{"compound": "InGaSSe", "space_group": "#8", "system": "-2.25% biaxial strain in the (001) plane", "method": "rev-vdW-DF2", "volume [Å³ per atom]": 23.9}
{"compound": "Ba6MgZnO8", "space_group": "R32", "method": "G0W0+BSE", "refractive index at 589 nm with excitons": 2.054}